Computed values

Calculations on rhombohedral MgO3Sn (space group R32) with PBEsol yield a C33 of 259.8 GPa, a C44 of 79.29 GPa, a Poisson's ratio ν_H in the Hill approximation of 0.283, an aggregate compressional wave velocity V_P of 6.857 km/s, an aggregate shear-wave velocity V_S of 3.771 km/s and an elastic-constant Debye temperature T_D of 557.5 K.